According to ωB97M-V//ωB97X-D3(BJ), gaseous Mo(C4H6)(CO)3 (name: (butadiene)tricarbonylmolybdenum) (remark: not checked against measurements) has a vertical ionisation energy (VIE) of 7.54 eV, an adiabatic ionisation potential (AIP) of 7.18 eV, an electron affinity at the fixed neutral geometry of 1.27 eV, an adiabatic electron affinity EA_ad of 1.59 eV and an anion vertical detachment energy of 1.90 eV. According to ωB97M-V//ωB97X-D3(BJ), gaseous Hf(NMe2)(OH) (name: (dimethylamido)(hydroxo)hafnium) (remark: not checked against measurements) has a vertical ionisation energy (VIE) of 6.49 eV, an adiabatic ionisation potential (AIP) of 6.17 eV, an adiabatic electron affinity EA_ad of 0.05 eV and an anion vertical detachment energy of 0.28 eV. According to B2GP-PLYP-D3(BJ)//ωB97X-D3(BJ), gaseous ZrH2F2 (name: difluorodihydridozirconium) (remark: not checked against measurements) has a vertical ionisation energy (VIE) of 11.27 eV, an IE_ad (rearranged cation structure) of 8.60 eV, an electron affinity at the fixed neutral geometry of 0.38 eV, an adiabatic electron affinity EA_ad of 0.73 eV and an anion vertical detachment energy of 1.08 eV. According to ωB97M-V//ωB97X-D3(BJ), gaseous YEtCl2 (name: dichloro(ethyl)yttrium) (remark: not checked against measurements) has a vertical ionisation energy (VIE) of 9.02 eV, an adiabatic ionisation potential (AIP) of 8.08 eV, an electron affinity at the fixed neutral geometry of 0.60 eV, an adiabatic electron affinity (AEA) for forming the rearranged anion of 0.94 eV and a vertical detachment energy of the rearranged anion of 1.27 eV. At the r2SCAN-D4//ωB97X-D3(BJ) level, gaseous WO2F (name: fluorodioxotungsten) (remark: not checked against measurements) shows a vertical ionisation energy (VIE) of 10.36 eV, an adiabatic ionisation potential (AIP) of 9.72 eV, an electron affinity at the fixed neutral geometry of 2.17 eV, an adiabatic electron affinity EA_ad of 2.32 eV and an anion vertical detachment energy of 2.44 eV. According to PBE0-D3(BJ)//ωB97X-D3(BJ), gaseous BCl(NMe2) (name: chloro(dimethylamido)boron) (remark: not checked against measurements) has a vertical ionisation energy (VIE) of 7.95 eV, an adiabatic ionisation potential (AIP) of 6.50 eV, an electron affinity at the fixed neutral geometry of -0.03 eV, an adiabatic electron affinity EA_ad of 0.39 eV and an anion vertical detachment energy of 0.97 eV. At the PBE0-D3(BJ)//ωB97X-D3(BJ) level, gaseous WCl5(OH2) (name: aquapentachlorotungsten) (remark: not checked against measurements) shows a vertical ionisation energy (VIE) of 8.37 eV, an electron affinity at the fixed neutral geometry of 2.95 eV, an adiabatic electron affinity EA_ad of 3.25 eV and an anion vertical detachment energy of 3.53 eV. At the PBE0-D3(BJ)//ωB97X-D3(BJ) level, gaseous TaO2Br (name: bromodioxotantalum) (remark: not checked against measurements) shows a vertical ionisation energy (VIE) of 10.51 eV, an adiabatic ionisation potential (AIP) of 10.24 eV, an electron affinity at the fixed neutral geometry of 2.64 eV, an adiabatic electron affinity EA_ad of 2.76 eV and an anion vertical detachment energy of 3.01 eV. According to ωB97M-V//ωB97X-D3(BJ), gaseous InMe2(OSiH3) (name: dimethyl(siloxo)indium) (remark: not checked against measurements) has a vertical ionisation energy (VIE) of 9.71 eV, an adiabatic ionisation potential (AIP) of 8.80 eV, an adiabatic electron affinity EA_ad of 0.76 eV and an anion vertical detachment energy of 1.72 eV. At the B2GP-PLYP-D3(BJ)//ωB97X-D3(BJ) level, gaseous IrMeF (name: fluoro(methyl)iridium) (remark: not checked against measurements; a ground state's spin is unsure) shows a vertical ionisation energy (VIE) of 9.19 eV, an IE_ad (rearranged cation structure) of 8.33 eV and an electron affinity at the fixed neutral geometry of 1.73 eV. At the ωB97M-V//ωB97X-D3(BJ) level, gaseous WMe3 (name: trimethyltungsten) (remark: not checked against measurements) shows a vertical ionisation energy (VIE) of 7.16 eV. At the B2GP-PLYP-D3(BJ)//ωB97X-D3(BJ) level, gaseous Rh(thd)(CO)2 (name: dicarbonyl(2,2,6,6-tetramethyl-3,5-heptanedionato)rhodium) (remark: not checked against measurements) shows a vertical ionisation energy (VIE) of 8.43 eV, an adiabatic ionisation potential (AIP) of 8.25 eV, an adiabatic electron affinity EA_ad of 0.83 eV and an anion vertical detachment energy of 2.05 eV. According to B2GP-PLYP-D3(BJ)//ωB97X-D3(BJ), gaseous Fe(CO) (name: carbonyliron) (remark: not checked against measurements; a ground state's spin is unsure; the neutral has a lower form) has a vertical ionisation energy (VIE) of 6.58 eV, an electron affinity at the fixed neutral geometry of 0.69 eV and an adiabatic electron affinity EA_ad of 0.72 eV. According to PBE0-D3(BJ)//ωB97X-D3(BJ), gaseous W(CO)4(OH2) (name: aquatetracarbonyltungsten) (remark: not checked against measurements) has a vertical ionisation energy (VIE) of 7.61 eV, an adiabatic ionisation potential (AIP) of 7.48 eV, an electron affinity at the fixed neutral geometry of 1.00 eV, an adiabatic electron affinity EA_ad of 1.37 eV and an anion vertical detachment energy of 1.80 eV. At the r2SCAN-D4//ωB97X-D3(BJ) level, gaseous SiCl4 (name: silicon tetrachloride) (remark: this method's mean absolute error is over its lab check's limit) shows a vertical ionisation energy (VIE) of 11.13 eV and an adiabatic electron affinity EA_ad of 0.85 eV. According to PBE0-D3(BJ)//ωB97X-D3(BJ), gaseous ScCl3(NH3) (name: amminetrichloroscandium) (remark: not checked against measurements) has a vertical ionisation energy (VIE) of 10.48 eV, an adiabatic ionisation potential (AIP) of 10.00 eV, an electron affinity at the fixed neutral geometry of 0.39 eV, an adiabatic electron affinity EA_ad of 0.68 eV and an anion vertical detachment energy of 1.47 eV.